Calculated properties

In4SnSe8 [R3m] | r²SCAN+rVV10 | elastic constant C11 78.0 GPa | elastic constant C12 35.3 GPa | elastic constant C13 28.5 GPa | elastic constant C33 90.6 GPa | elastic constant C44 14.3 GPa | elastic constant C14 10.9 GPa
MnNbF6 [Fm-3m] | r²SCAN+U | Nb quadrupolar coupling magnitude 94.3 MHz | highest NQR transition frequency for Nb 15.7 MHz | V_zz(F) 9.07 ×10²¹ V/m² | EFG asymmetry (F) 0.53
FrNH2 [P21/m] | r2SCAN meta-GGA | volume per atom 19.2 Å^3/atom
YAgZn intermetallic [C2/m] | r2SCAN meta-GGA | B_0 76 GPa